Calculated properties

Cu$_2$CdSiS$_3$Se [Cm] by MACE-MPA-0 (machine-learned potential) -> cell volume per atom 20.5 Å³/atom